{"compound": "Bi3Se2S2", "space_group": "No. 12", "method": "PET-OMat-S (machine-learned potential)", "lowest zone-center optical phonon frequency (negative if imaginary) [cm^-1]": 37.19}